DFT results

Q: What does rev-vdW-DF2 with HSE06 band edges give for Zr on Ga's site in GaAlSb2 [P-4m2] (an ordered alloy, with the pure elements as reservoirs) (remark: not checked against measurements)?
A: The midgap formation energy is 1.25 eV and the equilibrium charge state for a mid-gap Fermi level is 1 e.

Task: estimate the rev-vdW-DF2 with HSE06 band edges result for a Li-for-Sb substitution in BiSbTe3 [P2/m] (chemically ordered alloy, elemental reservoirs (Δμ_i = 0 for all species)) (remark: an unsure finite-size correction; not checked against measurements).
Answer: midgap formation energy -1.16 eV and equilibrium charge state for a mid-gap Fermi level -2 e

Q: What does DFT-HSE06 give for a Sn-for-As substitution in ordered Ga0.875Al0.125As [F-43m] (ordered alloy, 16e site, CN = 4 (Ga), mean bond 2.46 Å, μ_i set to the pure elemental phases) (remark: not checked against measurements)?
A: The midgap formation energy is 1.85 eV, the equilibrium charge state for a mid-gap Fermi level is -1 e, the formation energy in the 0 charge state with the Fermi level at the valence band maximum is 2.17 eV and the formation energy in the -1 charge state with the Fermi level at the valence band maximum is 2.59 eV.

Q: What does r2SCAN with HSE06 band edges give for interstitial Pt in ordered Hf0.5Zr0.5O2 [P21] (chemically ordered alloy, elemental reservoirs (Δμ_i = 0 for all species)) (remark: a lower state may be missing; not checked against measurements)?
A: The midgap formation energy is 6.27 eV and the equilibrium charge state for a mid-gap Fermi level is 2 e.

Q: What does r2SCAN+rVV10 with HSE06 band edges give for interstitial Au in Te-I (Δμ_i = 0 for all elements, relative to the elemental phases) (remark: an unsure finite-size correction; a lower state may be missing; not checked against measurements)?
A: The midgap formation energy is 1.05 eV and the equilibrium charge state for a mid-gap Fermi level is 1 e.

Task: estimate the rev-vdW-DF2 with HSE06 band edges result for a Pd-for-As substitution in monoclinic As2Se3 [P21/c] (4e site, 3 × Se at avg. 2.42 Å, all Δμ = 0 vs. the pure elements) (remark: not checked against measurements).
Answer: midgap formation energy 0.87 eV and equilibrium charge state for a mid-gap Fermi level 0.00 e

Q: What does DFT-HSE06 give for interstitial Mn in tetragonal O3PbTi (Δμ_i = 0 for all elements, relative to the elemental phases) (remark: a lower state may be missing; a hybrid suits this metal reservoir poorly; not checked against measurements)?
A: The midgap formation energy is -0.74 eV, the equilibrium charge state for a mid-gap Fermi level is 3 e, the formation energy in the +3 charge state with the Fermi level at the valence band maximum is -5.41 eV, the formation energy in the +2 charge state with the Fermi level at the valence band maximum is -3.51 eV and the formation energy in the +1 charge state with the Fermi level at the valence band maximum is -0.70 eV.